Relaxed structures from a DFT study of a Si vacancy near the interface of pseudomorphic Si on Si0.75Ge0.25(001)

They can include metastable forms and reference structures, such as a clean host or a free molecule. Learned potentials proposed many of the starting structures, and made any amorphous part.

A periodic cell (Ge60Si419, charge +1, net moment 1 μB), relaxed in HSE06:
479
Lattice="12.287 12.287 0 -12.287 12.287 0 0 0 32.6992" pbc="T T T"
Si -0.616 1.865 0.691
Ge -1.842 5.517 0.715
Si 1.854 6.735 0.711
Si -6.769 7.988 0.702
Si 5.522 7.987 0.714
Ge -3.081 9.21 0.711
Ge 0.634 10.397 0.694
Si -7.979 11.661 0.712
Si 4.309 11.664 0.718
Si -4.3 12.881 0.686
Si 7.986 12.879 0.689
Si -0.623 14.151 0.7
Si -9.22 15.338 0.709
Si 3.063 15.338 0.711
Si -5.547 16.605 0.692
Si 6.739 16.604 0.686
Ge -1.854 17.799 0.723
Si 1.844 19.023 0.708
Ge -3.092 21.478 0.737
Ge 0.633 22.678 0.69
Si -6.127 6.156 2.041
Ge 0.006 0.014 2.076
Si -1.214 3.653 2.102
Si 2.438 4.882 2.057
Si -2.444 7.368 2.11
Si 1.25 8.547 2.098
Si -7.387 9.817 2.074
Si 4.903 9.819 2.081
Si -3.737 11.071 2.077
Si 8.544 11.066 2.083
Ge 0.009 12.306 2.086
Si -8.591 13.503 2.066
Si 3.691 13.505 2.072
Ge -4.91 14.742 2.074
Ge 7.374 14.743 2.072
Si -1.228 15.943 2.111
Si 2.422 17.172 2.051
Si -6.121 18.438 2.056
Si -2.465 19.625 2.146
Si 1.232 20.831 2.101
Si 0.616 4.314 3.446
Ge 4.296 5.537 3.434
Si -4.303 6.761 3.411
Si -5.555 10.432 3.437
Si -10.4 12.89 3.443
Si -6.767 14.084 3.442
Si 5.518 14.088 3.446
Si 0.602 16.591 3.446
Ge 4.285 17.822 3.416
Si 3.068 21.486 3.443
Si -3.041 3.05 3.458
Si -0.591 7.955 3.451
Si 3.072 9.21 3.452
Si 6.731 10.432 3.452
Ge -1.893 11.665 3.49
Ge 10.399 11.666 3.483
Si 1.881 12.893 3.453
Si -3.052 15.326 3.481
Si -4.322 19.003 3.476
Si -0.606 20.236 3.467
Ge 1.204 2.428 4.841
Ge -3.678 4.916 4.826
Si 0.006 6.128 4.834
Si 3.647 7.377 4.822
Si -4.923 8.581 4.755
Si 7.358 8.574 4.773
Si -1.198 9.784 4.793
Si -9.82 11.058 4.785
Si 2.495 11.067 4.799
Si -6.127 12.279 4.802
Si 6.144 12.278 4.815
Ge 1.218 14.735 4.847
Si -0.011 18.402 4.837
Si 3.636 19.657 4.813
Si -1.221 22.071 4.802
Si -2.485 13.534 4.888
Si 9.802 13.535 4.866
Ge -7.352 15.926 4.861
Ge 4.911 15.937 4.851
Ge -3.722 17.126 4.92
Ge -3.048 9.126 6.145
Si -7.964 11.681 6.143
Si -0.659 1.842 6.244
Si -1.808 5.505 6.214
Si 1.838 6.745 6.193
Ge -6.758 7.941 6.159
Ge 5.535 7.926 6.184
Ge 0.63 10.459 6.186
Si 4.305 11.711 6.17
Si -4.333 12.896 6.22
Si 7.957 12.931 6.192
Si -0.65 14.12 6.245
Si 6.767 16.573 6.228
Si -1.823 17.781 6.237
Si 1.829 19.016 6.191
Ge -3.072 21.439 6.176
Ge 0.62 22.736 6.19
Si 3.065 3.119 6.25
Si 3.055 15.355 6.254
Si -5.573 16.429 6.392
Si -8.822 13.442 7.413
Si 1.222 8.576 7.542
Ge -3.63 11.03 7.542
Si 1.217 20.851 7.539
Si -0.021 0.02 7.582
Si -1.235 3.684 7.6
Si 2.44 4.937 7.603
Si -2.469 7.299 7.573
Ge -7.347 9.855 7.558
Ge 4.933 9.86 7.561
Ge 8.617 11.074 7.569
Si 0.008 12.309 7.602
Si 3.694 13.515 7.577
Si 7.368 14.748 7.578
Si -1.25 15.951 7.604
Si 2.44 17.198 7.582
Si -6.155 18.358 7.609
Si 6.132 18.389 7.58
Si -2.48 19.59 7.584
Si -5.012 14.517 7.795
Si -4.318 6.731 8.913
Ge -0.625 7.99 8.95
Si -5.5 10.516 8.915
Si 1.855 12.924 8.939
Si 5.527 14.159 8.93
Si 9.2 15.357 8.947
Si 4.294 17.778 8.934
Si -4.311 18.985 8.934
Ge 3.034 21.514 8.939
Si 0.605 4.314 8.953
Si 4.297 5.485 8.957
Ge 3.034 9.23 8.953
Si 6.775 10.449 8.956
Si -1.805 11.68 8.97
Si 10.465 11.687 8.983
Si -10.473 12.928 8.976
Si -3.1 15.312 8.976
Si 0.605 16.585 8.956
Ge -0.628 20.274 8.954
Ge -6.037 12.609 10
Si 1.254 2.503 10.312
Si -3.73 4.91 10.291
Si 0.023 6.141 10.33
Ge -4.907 8.625 10.303
Ge 7.389 8.58 10.32
Si -1.225 9.857 10.349
Si -9.869 11.093 10.303
Si 2.4 11.093 10.316
Ge 6.175 12.317 10.318
Si -2.419 13.511 10.321
Si 9.816 13.523 10.309
Si 1.279 14.766 10.298
Si 4.914 15.97 10.32
Si -3.727 17.166 10.301
Si 0.025 18.418 10.326
Ge 3.693 19.624 10.343
Ge 3.69 7.34 10.362
Si -7.401 15.991 10.364
Si -1.223 22.146 10.351
Ge -7.948 11.839 11.533
Ge -0.599 1.823 11.682
Si 3.059 3.112 11.704
Ge -1.878 5.574 11.665
Si 1.82 6.746 11.73
Si 5.553 7.95 11.73
Si -6.735 7.977 11.706
Si -3.065 9.265 11.699
Si 9.229 9.254 11.711
Si 0.616 10.445 11.701
Ge 4.26 11.692 11.695
Si 8.023 12.931 11.721
Si -4.27 12.975 11.655
Ge -0.558 14.108 11.69
Si 3.08 15.379 11.691
Si -5.545 16.592 11.687
Si 6.747 16.6 11.68
Ge -1.873 17.849 11.668
Si 1.826 19.028 11.721
Si 0.626 22.739 11.697
Si 1.249 8.615 13.049
Ge -7.331 9.896 13.009
Si -3.702 11.104 13.029
Si -8.631 13.566 13.045
Si -4.893 14.78 13.039
Si 7.388 14.779 13.045
Si 1.258 20.903 13.036
Ge -1.235 3.709 13.101
Si 2.458 4.935 13.086
Si -6.135 6.144 13.069
Si -2.505 7.424 13.057
Ge 4.926 9.809 13.108
Si 8.611 11.082 13.074
Si 0.019 12.25 13.089
Si 3.645 13.548 13.07
Ge -1.223 15.987 13.101
Si 2.475 17.206 13.068
Si -6.135 18.417 13.087
Si -2.497 19.702 13.062
Si 0.015 24.542 13.082
Si 0.645 4.312 14.443
Si 4.303 5.54 14.442
Si -4.311 6.78 14.434
Ge -0.631 8.034 14.421
Si -9.213 9.245 14.408
Si -5.492 10.484 14.437
Si -1.854 11.687 14.404
Si 10.453 11.671 14.428
Si -10.429 12.872 14.412
Si 1.85 12.871 14.435
Ge 5.528 14.146 14.437
Ge -6.755 14.15 14.43
Si -3.108 15.4 14.448
Si 0.661 16.594 14.436
Si 4.307 17.835 14.43
Si -4.304 19.065 14.444
Ge -0.619 20.318 14.419
Si -3.115 3.113 14.451
Si 3.048 9.197 14.467
Si 6.798 10.463 14.464
Ge 1.25 2.447 15.811
Si -3.7 4.948 15.807
Ge 0.011 6.145 15.837
Si 3.692 7.373 15.812
Si -4.911 8.624 15.787
Si 7.384 8.614 15.809
Si -1.255 9.883 15.81
Si -9.826 11.058 15.791
Si 2.456 11.051 15.806
Si -6.145 12.28 15.817
Si 6.142 12.274 15.825
Ge -2.481 13.531 15.809
Ge 9.809 13.529 15.81
Ge 1.245 14.735 15.822
Si -7.367 16.014 15.823
Si 4.919 16.02 15.819
Si -3.694 17.233 15.809
Ge 0.025 18.428 15.829
Si 3.707 19.691 15.772
Si -1.237 22.159 15.824
Si -6.75 8.01 17.146
Si -0.617 1.852 17.201
Si -1.873 5.528 17.189
Si 1.88 6.774 17.201
Si 5.536 8.002 17.159
Si -3.08 9.231 17.16
Si 9.218 9.224 17.172
Si 0.604 10.467 17.159
Si -7.992 11.673 17.157
Si 4.293 11.671 17.165
Si -4.336 12.898 17.194
Si 7.953 12.895 17.197
Si -0.622 14.141 17.206
Si -9.179 15.378 17.19
Si 3.11 15.382 17.19
Si -5.525 16.612 17.17
Si 6.759 16.613 17.169
Si -1.862 17.813 17.185
Si 1.896 19.079 17.177
Si 0.619 22.751 17.16
Si 0.003 0.005 18.532
Si -1.236 3.695 18.538
Si 2.468 4.922 18.541
Si -6.144 6.168 18.516
Si 6.145 6.162 18.523
Si -2.464 7.388 18.521
Si 1.228 8.623 18.52
Si -7.374 9.837 18.516
Si 4.913 9.835 18.522
Si -3.696 11.06 18.532
Si 8.595 11.057 18.535
Si -0.001 12.294 18.535
Si -8.59 13.519 18.522
Si 3.698 13.521 18.523
Si -4.922 14.76 18.525
Si 7.365 14.76 18.524
Si -1.236 15.984 18.541
Si 2.475 17.223 18.529
Si -2.455 19.668 18.525
Si 1.238 20.909 18.519
Si 0.614 4.311 19.881
Si 4.309 5.54 19.885
Si -4.304 6.773 19.875
Si -0.615 7.995 19.87
Si -9.212 9.228 19.877
Si 3.07 9.229 19.877
Si -5.536 10.446 19.88
Si 6.753 10.444 19.883
Si -1.848 11.675 19.879
Si 10.444 11.674 19.879
Si -10.438 12.911 19.875
Si 1.848 12.912 19.875
Si -6.756 14.137 19.882
Si 5.532 14.137 19.883
Si -3.079 15.362 19.884
Si 9.209 15.361 19.883
Si 0.62 16.605 19.873
Si 4.311 17.831 19.882
Si -4.3 19.056 19.878
Si -0.607 20.28 19.87
Si 1.228 2.464 21.228
Si -3.69 4.924 21.225
Si -0.001 6.154 21.227
Si 3.683 7.383 21.23
Si -4.92 8.608 21.234
Si 7.37 8.605 21.235
Si -1.231 9.833 21.229
Si -9.826 11.069 21.23
Si 2.461 11.07 21.23
Si -6.142 12.292 21.231
Si 6.147 12.292 21.231
Si -2.46 13.518 21.231
Si 9.828 13.517 21.23
Si 1.231 14.756 21.223
Si -7.371 15.979 21.233
Si 4.917 15.982 21.23
Si -3.69 17.209 21.23
Si 0.003 18.44 21.228
Si 3.686 19.671 21.231
Si -1.227 22.118 21.228
Si -0.615 1.846 22.579
Si 3.07 3.078 22.581
Si -1.845 5.534 22.577
Si 1.841 6.764 22.581
Si -6.76 7.992 22.585
Si 5.527 7.99 22.584
Si -3.073 9.218 22.582
Si 9.217 9.217 22.582
Si 0.615 10.45 22.578
Si -7.985 11.679 22.583
Si 4.302 11.679 22.582
Si -4.3 12.901 22.584
Si 7.988 12.901 22.584
Si -0.613 14.136 22.575
Si 3.072 15.367 22.579
Si -5.528 16.59 22.584
Si 6.759 16.592 22.582
Si -1.842 17.82 22.577
Si 1.844 19.052 22.581
Si 0.615 22.736 22.579
Si -0.002 0.003 23.931
Si -1.23 3.689 23.929
Si 2.454 4.919 23.932
Si -6.145 6.146 23.933
Si 6.141 6.145 23.933
Si -2.459 7.374 23.932
Si 1.227 8.607 23.931
Si -7.373 9.835 23.934
Si 4.915 9.834 23.933
Si -3.685 11.06 23.936
Si 8.602 11.059 23.936
Si 0 12.292 23.929
Si -8.603 13.521 23.932
Si 3.685 13.522 23.931
Si -4.914 14.745 23.933
Si 7.373 14.745 23.932
Si -1.229 15.976 23.929
Si 2.456 17.207 23.931
Si -2.458 19.66 23.932
Si 1.228 20.893 23.933
Si -3.072 3.07 25.283
Si 0.612 4.302 25.284
Si 4.298 5.529 25.282
Si -4.3 6.756 25.284
Si -0.615 7.988 25.283
Si -9.216 9.219 25.284
Si 3.071 9.218 25.282
Si -5.529 10.443 25.285
Si 6.758 10.443 25.285
Si -1.841 11.675 25.285
Si 10.445 11.674 25.286
Si -10.446 12.904 25.283
Si 1.843 12.905 25.282
Si -6.759 14.13 25.282
Si 5.529 14.13 25.282
Si -3.071 15.357 25.282
Si 0.613 16.59 25.283
Si 4.299 17.816 25.283
Si -4.3 19.043 25.283
Si -0.616 20.274 25.284
Si 1.226 2.458 26.637
Si -3.689 4.911 26.635
Si -0.002 6.144 26.636
Si 3.684 7.372 26.63
Si -4.913 8.599 26.634
Si 7.373 8.598 26.634
Si -1.228 9.83 26.635
Si -9.832 11.061 26.634
Si 2.458 11.061 26.633
Si -6.147 12.286 26.634
Si 6.14 12.286 26.635
Si -2.457 13.516 26.638
Si 9.828 13.516 26.639
Si 1.227 14.747 26.635
Si -7.374 15.971 26.632
Si 4.913 15.972 26.633
Si -3.689 17.197 26.634
Si -0.003 18.43 26.636
Si 3.683 19.66 26.631
Si -1.23 22.116 26.636
Si -0.615 1.841 27.992
Si -1.846 5.522 27.986
Si 1.844 6.757 27.984
Si -6.758 7.98 27.98
Si 5.529 7.98 27.98
Si -3.071 9.214 27.987
Si 9.214 9.214 27.988
Si 0.618 10.442 27.985
Si -7.99 11.671 27.987
Si 4.298 11.671 27.989
Si -4.304 12.898 27.985
Si 7.982 12.898 27.987
Si -0.613 14.131 27.99
Si -9.215 15.357 27.985
Si 3.072 15.358 27.986
Si -5.533 16.58 27.985
Si 6.754 16.581 27.986
Si -1.847 17.809 27.986
Si 1.842 19.044 27.985
Si 0.615 22.729 27.985
Si -1.23 3.683 29.345
Si 2.46 4.914 29.334
Si 6.135 6.135 29.333
Si -2.462 7.364 29.333
Si 1.234 8.6 29.336
Si -7.371 9.821 29.328
Si 4.917 9.82 29.331
Si -3.687 11.057 29.338
Si 8.597 11.056 29.341
Si 0.005 12.285 29.335
Si -8.603 13.515 29.34
Si 3.683 13.516 29.341
Si -4.922 14.736 29.339
Si 7.364 14.737 29.34
Si -1.231 15.971 29.345
Si 2.456 17.201 29.335
Si 6.134 18.423 29.334
Si -2.466 19.651 29.333
Si 1.228 20.886 29.337
Si 0 24.568 29.34
Si 0.623 4.298 30.688
Si 4.297 5.524 30.695
Si -4.31 6.751 30.681
Si -0.613 7.975 30.676
Si 3.083 9.203 30.69
Si -5.535 10.438 30.683
Si 6.752 10.437 30.689
Si -1.839 11.675 30.683
Si 10.443 11.668 30.691
Si -10.444 12.895 30.692
Si 1.843 12.897 30.694
Si -6.763 14.124 30.699
Si 5.523 14.124 30.7
Si -3.08 15.348 30.691
Si 9.208 15.347 30.69
Si 0.619 16.585 30.692
Si 4.294 17.811 30.695
Si -4.313 19.038 30.682
Si -0.62 20.26 30.678
Si 3.081 21.49 30.684
Si 1.231 2.453 32.042
Si -3.713 4.902 32.026
Si 0.025 6.146 32.035
Si -4.947 8.586 32.028
Si 7.339 8.583 32.034
Si -1.231 9.819 32.007
Si -9.793 11.053 32.026
Si 2.497 11.056 32.03
Si -6.146 12.275 32.045
Si 6.14 12.276 32.047
Si -2.456 13.509 32.048
Si 9.83 13.507 32.049
Si 1.225 14.741 32.047
Si -3.717 17.19 32.027
Si 0.013 18.433 32.038
Si -1.243 22.095 32.02
Si 3.688 7.362 32.057
Si -7.385 15.967 32.051
Si 4.898 15.967 32.051
Si 3.68 19.651 32.053

A periodic cell (Ge60Si419), relaxed in HSE06:
479
Lattice="12.287 12.287 0 -12.287 12.287 0 0 0 32.6992" pbc="T T T"
Si -0.621 1.862 0.693
Ge -1.852 5.518 0.711
Si 1.854 6.73 0.715
Si -6.773 7.992 0.707
Si 5.52 7.982 0.72
Ge -3.087 9.214 0.716
Ge 0.631 10.396 0.698
Si -7.983 11.663 0.72
Si 4.306 11.662 0.72
Si -4.306 12.883 0.692
Si 7.983 12.876 0.691
Si -0.628 14.151 0.705
Si -9.223 15.335 0.716
Si 3.059 15.339 0.714
Si -5.55 16.601 0.699
Si 6.735 16.605 0.687
Ge -1.857 17.797 0.728
Si 1.84 19.023 0.712
Ge -3.096 21.472 0.743
Ge 0.628 22.679 0.696
Si -6.13 6.156 2.042
Ge 0.007 0.016 2.082
Si -1.223 3.659 2.094
Si 2.434 4.879 2.064
Si -2.448 7.369 2.109
Si 1.248 8.544 2.099
Si -7.393 9.819 2.083
Si 4.901 9.816 2.083
Si -3.746 11.072 2.085
Si 8.542 11.064 2.086
Ge 0.002 12.305 2.091
Si -8.596 13.503 2.079
Si 3.688 13.504 2.073
Ge -4.918 14.739 2.086
Ge 7.37 14.742 2.072
Si -1.232 15.941 2.119
Si 2.42 17.173 2.055
Si -6.128 18.432 2.066
Si 1.23 20.83 2.106
Si -2.471 19.618 2.157
Si 0.6 4.309 3.438
Ge 4.295 5.521 3.448
Si -4.307 6.763 3.413
Si -5.563 10.44 3.45
Si 5.514 14.087 3.447
Si 0.6 16.591 3.45
Ge 4.282 17.827 3.421
Si -3.046 3.049 3.456
Si -0.593 7.954 3.45
Si 3.071 9.206 3.454
Si 6.728 10.428 3.454
Ge -1.901 11.667 3.497
Ge 10.395 11.664 3.484
Si -10.41 12.895 3.454
Si 1.879 12.892 3.455
Si -6.772 14.082 3.461
Si -3.056 15.324 3.49
Si -4.329 18.988 3.489
Si -0.61 20.235 3.47
Si 3.058 21.498 3.451
Ge 1.2 2.448 4.84
Ge -3.679 4.916 4.824
Si 0.003 6.126 4.829
Si 3.644 7.371 4.823
Si -4.926 8.582 4.756
Si 7.355 8.569 4.777
Si -1.2 9.783 4.791
Si -9.804 11.071 4.8
Si 2.493 11.065 4.799
Si -6.144 12.276 4.83
Si 6.141 12.275 4.815
Ge 1.217 14.734 4.85
Si -0.013 18.402 4.842
Si 3.634 19.666 4.816
Si -1.219 22.073 4.806
Si -2.494 13.533 4.901
Si 9.797 13.536 4.865
Ge -7.375 15.911 4.894
Ge 4.91 15.938 4.852
Ge -3.739 17.108 4.946
Ge -3.046 9.122 6.142
Si -0.664 1.838 6.234
Si -1.808 5.501 6.213
Si 1.834 6.738 6.192
Ge 5.532 7.915 6.186
Ge -6.762 7.956 6.166
Ge 0.629 10.457 6.187
Si -7.995 11.732 6.175
Si 4.303 11.706 6.17
Si -4.339 12.896 6.236
Si 7.952 12.929 6.189
Si -0.649 14.119 6.247
Si 6.766 16.577 6.229
Si -1.825 17.776 6.24
Si 1.828 19.021 6.194
Ge -3.073 21.437 6.175
Ge 0.619 22.747 6.189
Si 3.033 3.072 6.258
Si 3.056 15.355 6.256
Si -5.588 16.389 6.429
Si 1.219 8.572 7.538
Ge -7.348 9.887 7.548
Ge -3.624 11.024 7.54
Si 1.22 20.862 7.538
Si -0.026 0.027 7.59
Si -1.234 3.679 7.595
Si 2.439 4.92 7.584
Si -2.469 7.297 7.571
Ge 4.928 9.852 7.56
Ge 8.609 11.071 7.57
Si 0.01 12.309 7.603
Si -8.661 13.52 7.559
Si 3.696 13.514 7.577
Si 7.368 14.749 7.576
Si -1.242 15.951 7.61
Si 2.444 17.202 7.583
Si -6.157 18.345 7.613
Si 6.132 18.396 7.578
Si -2.48 19.589 7.586
Si -5.017 14.473 7.87
Si 0.608 4.309 8.949
Si 4.284 5.482 8.949
Si -4.318 6.736 8.912
Ge -0.625 7.987 8.949
Si -5.494 10.522 8.911
Si -10.468 12.936 8.925
Si 1.858 12.923 8.939
Si 5.528 14.161 8.929
Si 9.201 15.358 8.943
Si 4.297 17.784 8.934
Si -4.312 18.979 8.934
Ge 3.04 21.53 8.936
Ge 3.029 9.226 8.951
Si 6.769 10.444 8.953
Si -1.801 11.679 8.971
Si 10.457 11.687 8.971
Si -3.084 15.304 8.978
Si 0.612 16.587 8.957
Ge -0.625 20.277 8.951
Ge -5.971 12.656 9.963
Si 1.254 2.485 10.296
Si -3.727 4.912 10.286
Si 0.025 6.136 10.324
Ge -4.904 8.634 10.298
Ge 7.392 8.577 10.318
Si -1.221 9.855 10.348
Si -9.866 11.123 10.283
Si 2.402 11.091 10.315
Ge 6.175 12.315 10.316
Si -2.396 13.512 10.331
Si 9.815 13.521 10.304
Si 1.29 14.769 10.299
Si -7.41 15.986 10.348
Si 4.92 15.974 10.318
Si -3.721 17.158 10.299
Si 0.028 18.421 10.325
Ge 3.696 19.636 10.337
Si -1.219 22.152 10.346
Ge 3.688 7.335 10.358
Ge -7.923 11.869 11.487
Ge -0.597 1.824 11.672
Si 3.051 3.11 11.692
Ge -1.875 5.573 11.662
Si 1.819 6.745 11.728
Si 5.554 7.945 11.726
Si -6.731 7.983 11.702
Si -3.061 9.263 11.699
Si 9.234 9.255 11.707
Si 0.619 10.444 11.701
Ge 4.263 11.691 11.694
Si 8.024 12.932 11.718
Si -4.246 12.966 11.659
Ge -0.539 14.108 11.695
Si 3.089 15.382 11.69
Si -5.547 16.579 11.674
Si 6.752 16.605 11.678
Ge -1.87 17.849 11.666
Si 1.832 19.033 11.716
Si 0.638 22.748 11.685
Si 1.252 8.614 13.048
Ge -7.324 9.921 12.984
Si -3.687 11.103 13.034
Si -8.624 13.567 13.03
Si -4.883 14.774 13.033
Si 7.391 14.781 13.042
Si 1.263 20.911 13.028
Ge -1.233 3.706 13.095
Si 2.46 4.932 13.079
Si -6.132 6.15 13.065
Si -2.502 7.423 13.055
Ge 4.929 9.806 13.104
Si 8.614 11.083 13.071
Si 0.029 12.249 13.093
Si 3.65 13.548 13.069
Ge -1.216 15.988 13.1
Si 2.479 17.211 13.065
Si -6.132 18.408 13.078
Si -2.493 19.702 13.059
Si 0.017 24.544 13.074
Si -3.112 3.115 14.448
Si 0.647 4.311 14.438
Si 4.305 5.537 14.436
Si -4.308 6.781 14.432
Ge -0.628 8.033 14.419
Si -9.203 9.257 14.392
Si -5.488 10.485 14.429
Si -1.844 11.684 14.408
Si 10.456 11.673 14.423
Si -10.423 12.874 14.4
Si 1.858 12.87 14.437
Ge 5.532 14.148 14.436
Ge -6.751 14.15 14.42
Si -3.104 15.401 14.445
Si 0.666 16.597 14.434
Si 4.312 17.84 14.426
Si -4.303 19.062 14.437
Ge -0.613 20.322 14.413
Si 3.051 9.196 14.466
Si 6.8 10.463 14.461
Ge 1.255 2.446 15.804
Si -3.697 4.949 15.805
Ge 0.015 6.143 15.834
Si 3.696 7.369 15.809
Si -4.908 8.627 15.783
Si 7.386 8.612 15.804
Si -1.248 9.882 15.813
Si 2.462 11.049 15.807
Si -9.822 11.061 15.783
Si -6.141 12.281 15.811
Si 6.146 12.275 15.822
Ge -2.476 13.532 15.807
Ge 9.812 13.529 15.807
Ge 1.249 14.737 15.819
Si -7.362 16.012 15.817
Si 4.922 16.023 15.816
Si -3.689 17.233 15.806
Ge 0.03 18.432 15.825
Si 3.712 19.7 15.762
Si -1.235 22.161 15.821
Si -6.747 8.012 17.141
Si -0.612 1.853 17.196
Si -1.87 5.528 17.186
Si 1.883 6.773 17.198
Si 5.538 8 17.156
Si -3.077 9.231 17.158
Si 9.22 9.224 17.167
Si 0.609 10.466 17.161
Si -7.989 11.675 17.151
Si 4.299 11.67 17.165
Si -4.333 12.899 17.19
Si 7.957 12.896 17.194
Si -0.619 14.142 17.203
Si -9.175 15.378 17.186
Si 3.113 15.384 17.188
Si -5.522 16.612 17.166
Si 6.761 16.615 17.167
Si -1.858 17.816 17.182
Si 1.901 19.085 17.171
Si 0.623 22.753 17.155
Si 0.006 0.006 18.528
Si -1.233 3.694 18.536
Si 2.47 4.921 18.539
Si -6.142 6.17 18.513
Si 6.148 6.161 18.521
Si -2.462 7.388 18.518
Si 1.232 8.621 18.52
Si -7.371 9.84 18.512
Si 4.917 9.834 18.521
Si -3.694 11.061 18.529
Si 8.597 11.057 18.532
Si 0.002 12.295 18.533
Si -8.587 13.519 18.519
Si 3.701 13.522 18.521
Si -4.919 14.76 18.522
Si 7.368 14.761 18.521
Si -1.233 15.986 18.538
Si 2.478 17.227 18.524
Si -2.453 19.67 18.523
Si 1.241 20.912 18.515
Si -3.076 3.074 19.88
Si 0.616 4.311 19.879
Si 4.311 5.54 19.884
Si -4.302 6.774 19.874
Si -0.613 7.995 19.869
Si -9.209 9.23 19.875
Si 3.073 9.228 19.876
Si -5.534 10.447 19.878
Si 6.756 10.445 19.881
Si -1.845 11.675 19.877
Si 10.447 11.674 19.876
Si -10.435 12.912 19.873
Si 1.851 12.914 19.873
Si -6.754 14.137 19.88
Si 5.535 14.138 19.881
Si -3.076 15.363 19.881
Si 0.623 16.608 19.869
Si 4.314 17.833 19.88
Si -4.297 19.057 19.876
Si -0.604 20.283 19.866
Si 1.23 2.464 21.227
Si -3.689 4.924 21.224
Si 0 6.153 21.227
Si 3.685 7.382 21.229
Si -4.918 8.608 21.233
Si 7.371 8.605 21.234
Si -1.229 9.833 21.227
Si -9.824 11.07 21.229
Si 2.462 11.07 21.228
Si -6.14 12.293 21.23
Si 6.148 12.292 21.23
Si -2.459 13.519 21.229
Si 9.829 13.517 21.229
Si 1.233 14.759 21.221
Si -7.37 15.979 21.232
Si 4.919 15.983 21.229
Si -3.688 17.21 21.228
Si 0.005 18.443 21.226
Si 3.688 19.672 21.229
Si -1.226 22.119 21.226
Si -0.614 1.846 22.578
Si 3.071 3.078 22.58
Si -1.844 5.534 22.577
Si 1.842 6.764 22.58
Si -6.758 7.992 22.585
Si 5.528 7.991 22.583
Si -3.071 9.219 22.581
Si 9.218 9.218 22.581
Si 0.615 10.45 22.577
Si -7.984 11.68 22.582
Si 4.303 11.68 22.581
Si -4.298 12.902 22.583
Si 7.989 12.901 22.583
Si -0.611 14.137 22.573
Si 3.073 15.368 22.578
Si -5.527 16.591 22.583
Si 6.761 16.592 22.582
Si -1.841 17.822 22.576
Si 1.845 19.053 22.58
Si 0.617 22.737 22.578
Si -0.002 0.003 23.932
Si -1.23 3.689 23.93
Si 2.454 4.919 23.932
Si -6.145 6.146 23.933
Si 6.141 6.145 23.933
Si -2.458 7.373 23.932
Si 1.227 8.607 23.931
Si -7.372 9.835 23.934
Si 4.915 9.834 23.932
Si -3.685 11.06 23.936
Si 8.602 11.059 23.936
Si 0 12.293 23.928
Si -8.603 13.521 23.932
Si 3.685 13.523 23.93
Si -4.914 14.745 23.932
Si 7.373 14.745 23.932
Si -1.228 15.977 23.928
Si 2.456 17.208 23.931
Si -2.457 19.66 23.931
Si 1.228 20.894 23.932
Si -3.072 3.07 25.285
Si 0.612 4.301 25.285
Si 4.298 5.529 25.283
Si -4.3 6.756 25.285
Si -0.615 7.988 25.284
Si -9.217 9.219 25.284
Si 3.071 9.219 25.282
Si -5.529 10.444 25.286
Si 6.757 10.443 25.285
Si -1.841 11.676 25.285
Si 10.444 11.673 25.287
Si -10.446 12.904 25.284
Si 1.842 12.906 25.282
Si -6.758 14.13 25.283
Si 5.529 14.13 25.283
Si -3.07 15.357 25.282
Si 0.613 16.591 25.282
Si 4.299 17.817 25.283
Si -4.3 19.043 25.283
Si -0.616 20.275 25.284
Si 1.225 2.457 26.638
Si -3.69 4.91 26.636
Si -0.003 6.143 26.637
Si 3.683 7.372 26.631
Si -4.914 8.598 26.635
Si 7.372 8.598 26.635
Si -1.229 9.83 26.636
Si -9.833 11.06 26.635
Si 2.456 11.061 26.634
Si -6.147 12.286 26.636
Si 6.139 12.285 26.636
Si -2.458 13.516 26.639
Si 9.828 13.514 26.641
Si 1.227 14.747 26.635
Si -7.375 15.971 26.633
Si 4.912 15.971 26.633
Si -3.69 17.197 26.635
Si -0.004 18.43 26.637
Si 3.682 19.66 26.632
Si -1.231 22.115 26.638
Si -0.616 1.839 27.995
Si 3.071 3.07 27.987
Si -1.847 5.521 27.988
Si 1.843 6.757 27.986
Si -6.76 7.981 27.98
Si 5.527 7.979 27.982
Si -3.072 9.214 27.989
Si 9.212 9.212 27.989
Si 0.616 10.443 27.986
Si -7.991 11.671 27.988
Si 4.296 11.671 27.99
Si -4.305 12.898 27.987
Si 7.98 12.896 27.989
Si -0.614 14.131 27.991
Si 3.071 15.358 27.987
Si -5.534 16.58 27.987
Si 6.752 16.581 27.988
Si -1.848 17.809 27.987
Si 1.841 19.044 27.986
Si 0.614 22.728 27.988
Si -1.232 3.681 29.348
Si 2.458 4.913 29.336
Si 6.133 6.134 29.335
Si -2.464 7.364 29.335
Si 1.232 8.6 29.339
Si -7.373 9.821 29.33
Si 4.914 9.82 29.333
Si -3.69 11.058 29.341
Si 8.595 11.053 29.343
Si 0.002 12.285 29.338
Si -8.605 13.514 29.343
Si 3.681 13.515 29.343
Si -4.924 14.736 29.342
Si 7.362 14.736 29.341
Si -1.234 15.97 29.348
Si 2.453 17.201 29.338
Si 6.131 18.423 29.335
Si -2.468 19.649 29.336
Si 1.227 20.885 29.34
Si -0.002 24.565 29.344
Si 0.621 4.297 30.691
Si 4.295 5.522 30.698
Si -4.315 6.753 30.681
Si -0.615 7.974 30.679
Si 3.081 9.202 30.693
Si -5.538 10.44 30.687
Si 6.75 10.434 30.692
Si -1.842 11.675 30.686
Si 10.44 11.664 30.695
Si -10.446 12.894 30.695
Si 1.84 12.897 30.697
Si -6.766 14.124 30.702
Si 5.521 14.124 30.701
Si -3.083 15.347 30.694
Si 9.205 15.345 30.692
Si 0.616 16.585 30.694
Si 4.291 17.812 30.697
Si -4.315 19.035 30.685
Si -0.622 20.258 30.681
Si 3.078 21.491 30.688
Si 1.229 2.452 32.046
Si -3.72 4.904 32.024
Si 0.023 6.145 32.037
Si -4.951 8.588 32.031
Si 7.336 8.579 32.039
Si -1.235 9.819 32.011
Si -9.796 11.053 32.032
Si 2.493 11.056 32.033
Si 6.138 12.274 32.049
Si -3.721 17.188 32.032
Si 0.01 18.431 32.042
Si -1.246 22.091 32.026
Si 3.686 7.361 32.06
Si -6.15 12.276 32.05
Si -2.461 13.509 32.053
Si 9.827 13.505 32.051
Si 1.221 14.741 32.051
Si -7.388 15.966 32.056
Si 4.894 15.967 32.052
Si 3.678 19.652 32.057
